{"formula": "Au3 Ba1 Ga2", "sg": "P6/mmm", "case": "Pt_Au defect, 1 out of 18", "xc": "PBEsol", "substitution energy [eV]": -0.50}
{"formula": "Ca1 Cu2 Sr2", "sg": "P4/mbm", "case": "La_Ca defect, 1 out of 6", "xc": "PET-MAD-S 1.6 (machine-learned potential)", "substitution energy [eV]": 0.24}
{"formula": "TiSiC2", "sg": "P63mc", "case": "In substituting for Si, 1 in 8", "xc": "PBEsol", "substitution energy [eV]": 3.22}
{"formula": "Si2 Ta1", "sg": "P3₁12", "case": "Nb_Si defect, 1 out of 18", "xc": "r²SCAN", "substitution energy [eV]": 1.92}
{"formula": "ZnSnAsSb", "sg": "I212121", "case": "In substituting for Sn, 1 in 8", "xc": "AM05", "remark": "doubtful: it includes the strain energy of another functional's geometry", "substitution energy [eV]": 0.00}
{"formula": "Mg1 Ni1 Zn11", "sg": "P1̄", "case": "Ga_Zn defect (next to 10 Zn), 1 out of 22", "xc": "r²SCAN", "substitution energy [eV]": 0.32}
{"formula": "wurtzite BP", "sg": "P63mc", "case": "As substituting for B, 1 in 24", "xc": "SCAN+rVV10", "remark": "doubtful: it includes the strain energy of another functional's geometry", "substitution energy [eV]": 5.04}
{"formula": "B1 Bi1 O3", "sg": "P2₁/c", "case": "P_O defect (site 1 of 3), 1 out of 24", "xc": "r²SCAN", "substitution energy [eV]": 6.01}
{"formula": "Ca2 O4 Sn1", "sg": "Pbam", "case": "Cd_Sn defect, 1 out of 4", "xc": "PBEsol", "remark": "doubtful", "substitution energy [eV]": 5.12}
{"formula": "Rh1 Ti3 Zn2", "sg": "P4mm", "case": "Hg_Zn defect (next to 1 Rh, 9 Ti and 4 Zn), 1 out of 8", "xc": "PBEsol", "substitution energy [eV]": 0.23}
{"formula": "Ag3 P1 Se4", "sg": "Pmn2₁", "case": "S_Se defect (site 1 of 3), 1 out of 16", "xc": "vdW-DF3-opt2", "remark": "doubtful: it includes the strain energy of another functional's geometry", "substitution energy [eV]": -0.35}
{"formula": "D022 TaPd₃", "sg": "I4/mmm", "case": "Fe_Pd defect (site 1 of 2), 1 out of 27", "xc": "BEEF-vdW", "remark": "doubtful: it includes the strain energy of another functional's geometry", "substitution energy [eV]": 0.92}
{"formula": "chalcopyrite CuBSe2", "sg": "I-42d", "case": "Pt substituting for Cu, 1 in 10", "xc": "HSE06", "substitution energy [eV]": 1.32}
{"formula": "Bi1 In1 Te2", "sg": "R3m", "case": "Hg_In defect, 1 out of 7", "xc": "LDA", "substitution energy [eV]": 0.37}
{"formula": "B2 NiMn", "sg": "Pm-3m", "case": "Ag substituting for Mn, 1 in 16", "xc": "PBEsol", "substitution energy [eV]": 0.22}
{"formula": "Cu1 O3 Si1", "sg": "Pmma", "case": "Ge_O defect (2-fold site), 1 out of 24", "xc": "r2SCAN+D3(BJ)", "remark": "not the ground state", "substitution energy [eV]": 7.44}
{"formula": "B2 CoFe", "sg": "Pm-3m", "case": "Ir substituting for Co, 1 in 16", "xc": "optPBE-vdW", "remark": "doubtful: it includes the strain energy of another functional's geometry", "substitution energy [eV]": 0.22}
{"formula": "Al1 Sb3 Zr5", "sg": "P6₃/mcm", "case": "Si_Al defect, 1 out of 4", "xc": "r²SCAN", "substitution energy [eV]": -0.92}
{"formula": "ScNi4As2", "sg": "P42/mnm", "case": "Zr substituting for Sc, 1 in 4", "xc": "LDA", "remark": "doubtful: it includes the strain energy of another functional's geometry", "substitution energy [eV]": 0.20}
{"formula": "Pd2 Si1", "sg": "P31m", "case": "As_Pd defect (4-fold site), 1 out of 18", "xc": "HSE06", "substitution energy [eV]": 3.50}
{"formula": "F6 Ge1 Hg1", "sg": "R3̄", "case": "Zn_Hg defect, 1 out of 4", "xc": "PBEsol", "substitution energy [eV]": -2.43}
{"formula": "Cu1 Hf1 Ni2", "sg": "I4/mmm", "case": "Zr_Hf defect, 1 out of 8", "xc": "r²SCAN", "substitution energy [eV]": 0.18}
{"formula": "rock-salt ZnO", "case": "Fe_Zn defect, 1 out of 16", "xc": "r²SCAN", "remark": "doubtful: the run may have ended in a false, metastable or unconverged electronic or spin state", "substitution energy [eV]": 1.14}
{"formula": "Hg1 Se4 Zn3", "sg": "P3m1", "case": "Ga_Hg defect, 1 out of 4", "xc": "MACE-MPA-0 (machine-learned potential)", "substitution energy [eV]": -0.83}
{"formula": "S7 Ta2 Te1 W2", "sg": "P3m1", "case": "P_S defect (site 5 of 7), 1 out of 21", "xc": "BEEF-vdW", "remark": "doubtful: it includes the strain energy of another functional's geometry", "substitution energy [eV]": 2.02}
{"formula": "HfGe4SiN8", "sg": "R3m", "case": "O substituting for N (next to 1 Si), 1 in 32", "xc": "MACE-MPA-0 (machine-learned potential)", "substitution energy [eV]": -2.94}
{"formula": "La2 N2 Pt1", "sg": "I4/mmm", "case": "P_N defect, 1 out of 10", "xc": "SOGGA", "substitution energy [eV]": 1.18}
{"formula": "Cu1 Lu1 O2", "sg": "R3̄m", "case": "Hf_Lu defect, 1 out of 7", "xc": "PBEsol", "substitution energy [eV]": 1.75}
{"formula": "Au1 Nb6 Ru1", "sg": "Pm3̄", "case": "Ag_Ru defect, 1 out of 4", "xc": "MACE-MPA-0 (machine-learned potential)", "substitution energy [eV]": 1.64}
{"formula": "Cd2 Mg1 S1 Se2", "sg": "P3m1", "case": "Bi_Se defect (next to 3 Cd and 3 Mg), 1 out of 18", "xc": "PET-OMat-S (machine-learned potential)", "substitution energy [eV]": 2.77}
{"formula": "Si1 Zr2", "sg": "I4/mcm", "case": "Ti_Zr defect, 1 out of 16", "xc": "PET-OMAD-S (machine-learned potential)", "substitution energy [eV]": 0.37}
{"formula": "B2 Ir2 La1 N1", "sg": "I4/mmm", "case": "P_N defect, 1 out of 5", "xc": "LDA", "remark": "doubtful: it includes the strain energy of another functional's geometry", "substitution energy [eV]": 2.69}